orthorhombic TaNb3W2Mo6 in Immm, orthorhombic / r2SCAN / nearest-neighbour bond length d(Nb–Mo) 2.74 Å / nearest-neighbour bond length d(W–Mo) 2.74 Å / nearest-neighbour bond length d(Ta–Mo) 2.76 Å
trigonal Bi2Se2IBr in P3m1, trigonal / r2SCAN+rVV10 / cell volume per atom 33.1 Å^3/atom